First-principles data

Within BEEF-vdW, SrCaAuBi (space group F-43m) (remark: without LO-TO splitting) is found to have a highest phonon wavenumber at q = 0 (without LO–TO splitting) of 135 1/cm.

NaIn3P2Te2 (space group P-4m2) was studied in LDA (remark: without LO-TO splitting), where its highest phonon wavenumber at q = 0 (without LO–TO splitting) equals 314 1/cm.

Ga2In2BN5 (space group Imm2, #44) was studied in r2SCAN (remark: without LO-TO splitting), where its highest phonon wavenumber at q = 0 (without LO–TO splitting) equals 882 1/cm.

W2B (tungsten boride) (space group I4/mcm, #140) (+4.5% uniaxial strain along [100]) was studied in PBEsol (remark: without LO-TO splitting), where its highest phonon wavenumber at q = 0 (without LO–TO splitting) equals 574 1/cm.

ordered Cd0.5Hg0.5S (space group P-4m2, #115) (at 8 GPa) was studied in r2SCAN (remark: without LO-TO splitting), where its highest phonon wavenumber at q = 0 (without LO–TO splitting) equals 322 1/cm.

Os2N (osmium nitride) (space group P63/mmc, #194) was studied in HSE06 (remark: without LO-TO splitting), where its highest phonon wavenumber at q = 0 (without LO–TO splitting) equals 481 1/cm.

the Pd-Zn compound Pd8Zn (space group I4/mmm, #139) was studied in r2SCAN (remark: without LO-TO splitting), where its highest phonon wavenumber at q = 0 (without LO–TO splitting) equals 207 1/cm.

the Rh-Cu compound Rh2Cu3 (space group R-3m, #166) was studied in PBEsol (remark: without LO-TO splitting), where its highest phonon wavenumber at q = 0 (without LO–TO splitting) equals 259 1/cm.